Computed values

HfGeO4 in I41/amd | LDA | effective mass of electrons: 0.46 m₀
InZr<sub>5</sub> in P-62m, hexagonal, substitutional Pb on the In site, 1 in 6 | r2SCAN | substitution energy E<sub>sub</sub>: 0.27 eV